ScZrNO2 in I212121 by HSE06 -> volume 12 Å³/atom
Ru$_5$Pt$_4$ in I4/mmm, No. 139 by SevenNet-l3i5 (machine-learned potential) -> volume 15 Å³/atom
SrGaTaO$_5$ in C2/c, No. 15, uniaxial strain ∥ [010]: -0.75% by PET-OMat-S (machine-learned potential) -> volume 14 Å³/atom
C2Cl4N3P in Cmcm, at 2 GPa by rVV10 -> volume 17 Å³/atom
KYIn$_2$Cl$_6$ in R3, No. 146, ordering with R3 symmetry, 60% of pairs unlike by r2SCAN -> volume 33 Å³/atom
TiTaRe$_3$ in Fmm2, No. 42 by PET-MAD-S 1.6 (machine-learned potential) -> volume 15 Å³/atom
In$_5$BP$_6$ in C2/m, No. 12, under 10 GPa by PET-OMAD-S (machine-learned potential) -> volume 17 Å³/atom
SbScO$_3$ in R3m, No. 160 by OFR2 -> volume 15 Å³/atom